Computed values

Ni₃Ir (Pm3̄m, No. 221) by SevenNet-l3i5 (machine-learned potential) → incompressibility 254 GPa
Nb₂WMo (P2/m, No. 10) by PET-OMat-S (machine-learned potential) → incompressibility 222 GPa
HfTa₄C₅ (C2/m, No. 12) by PET-OMAD-S (machine-learned potential) → incompressibility 291 GPa
Zr₃WO₈ (P4̄m2, No. 115) by PET-OMat-S (machine-learned potential) → incompressibility 184 GPa
W (Im-3m) by r2SCAN → incompressibility 320 GPa [observed: bulk modulus = 323.2 GPa (bcc)]
YScInN₃ (P3m1, No. 156) by PET-OMAD-S (machine-learned potential) → incompressibility 176 GPa
TaWGe₂Si₂ (C2/m, No. 12) by PBE → incompressibility 178 GPa
In₂B₂As₃P (Fmm2, No. 42) by MACE-MPA-0 (machine-learned potential) (remark: doubtful: it relaxed to a cell whose proportions differ from the given one's by over 8%) → incompressibility 67 GPa